formula	space group	system	functional	result
Mg2Ag2Sn	P4/mbm	119Sn Mössbauer spectrum	r2SCAN	Sn isomer shift relative to CaSnO3 or SnO2 2.36 mm/s; quadrupole splitting (QS) at the Sn site -0.39 mm/s; Vzz at the Sn nucleus 4.75 ×10²¹ V/m²; η of the EFG at Sn 0.00
SrGe2Br6	No. 14	-	r2SCAN+rVV10	Vzz at the Sr nucleus -2.08 ×10²¹ V/m²; η of the EFG at Sr 0.48; Sr quadrupolar coupling magnitude 15.4 MHz; highest pure quadrupole resonance frequency of strontium 2.51 MHz; Vzz at the Ge nucleus -3.32 ×10²¹ V/m²; η of the EFG at Ge 0.12
Sc5Fe2Ag	No. 140	-	r2SCAN	⟨V_Bader⟩(Sc) 13.9 Å^3; ⟨V_Bader⟩(Fe) 27.9 Å^3; ⟨V_Bader⟩(Ag) 35.2 Å^3
AlP3O9	No. 9	-	r2SCAN	Al 3p orbital occupancy per atom 0.8; occupied Al 3p band center relative to the valence band maximum -5.55 eV; P 3p orbital occupancy per atom 1.1; occupied P 3p band center relative to the valence band maximum -6.06 eV; O 2p orbital occupancy per atom 5.1; occupied O 2p band center relative to the valence band maximum -3.10 eV
FrMnF4	P4/n	-	r2SCAN+U	Mn magnetic moment 3.29 μB
Mg5Ga2Sn2	Cmce	-	r2SCAN	ρ × λ (worst axis) 29.8 ×10⁻¹⁶ Ω m²
Ca2Sb3	No. 52	-	HSE06	calculated bandgap energy 0.0 eV
C24H18N4O6PdS2	No. 2	-	r2SCAN+rVV10	calculated Eg^dir 3.24 eV
Cu3Co3Te8	No. 166	-	r2SCAN	average interband ε₂ between 800 and 2500 nm 24
HfRuSi	No. 46	-	r2SCAN	Hf 5d orbital occupancy per atom 3.1; band center ε_5d − EF of occupied Hf states -2.96 eV; Ru 4d orbital occupancy per atom 7.4; band center ε_4d − EF of occupied Ru states -2.76 eV; Si 3p orbital occupancy per atom 2.9; band center ε_3p − EF of occupied Si states -3.79 eV
CaAg6Cl8	No. 147	-	r2SCAN+rVV10	mh* (ab plane) 3.7 mₑ; c-axis hole mass mh,c 3.2 mₑ
NiIrZnSn	No. 216	-	r2SCAN	mean Bader effective charge QB of Ni -0.07 e; mean Bader effective charge QB of Ir -1.21 e; mean Bader effective charge QB of Zn 0.51 e; mean Bader effective charge QB of Sn 0.77 e